Computed values

Sc$_{2}$MnRh$_{3}$ (Cmmm, no. 65), (1 0 0)-oriented surface, 6.5 Å thick by r²SCAN+rVV10 → work function φ 4.29 eV
Ba$_{3}$Au$_{4}$ (Immm, no. 71), (0 1 0)-oriented surface, 11.7 Å thick by HSE06 hybrid DFT → work function φ 2.54 eV
SrCuGe (I41md), (100) surface, 8.6 Å film by DFT (PBEsol) → work function φ 3.19 eV
MoPt$_{2}$ (Immm, no. 71), (1 1 0)-oriented surface, 6.8 Å thick by r²SCAN+SOC → work function φ 5.18 eV
BaSrCuGe (R3m), (11-20) surface, 6.5 Å film by EV93 → work function φ 2.33 eV
Zr$_{3}$MoC$_{2}$N$_{2}$ (Cm, no. 8), (0 1 0)-oriented surface, 8.0 Å thick by r2SCAN meta-GGA → work function φ 3.02 eV
CaZn$_{2}$AlSi (I-4m2, no. 119), (1 0 0)-oriented surface, 8.0 Å thick by HSE06 hybrid DFT → work function φ 4.02 eV
TaTi$_{2}$SiC$_{4}$ (P3m1, no. 156), (11-20)-oriented surface, 8.2 Å thick by r²SCAN+D3(BJ) → work function φ 3.54 eV
Ag$_{4}$In$_{5}$ (C2/m, no. 12), (1 0 0)-oriented surface, 5.0 Å thick by DFT (PBEsol) → work function φ 4.11 eV
D4 silver antimony telluride, (1 1 0)-oriented surface, 15.0 Å thick by mBEEF (remark: doubtful: the k-mesh, or the interpolation on it, may be too coarse) → work function φ 4.45 eV
Pt2Cu, (0001) film, about 13 Å thick by r2SCAN meta-GGA → work function φ 5.67 eV
Fe$_{4}$Pd$_{4}$Ni$_{5}$ (I4/m, no. 87), (1 0 0)-oriented surface, 4.7 Å thick by DFT (PBEsol) → work function φ 4.62 eV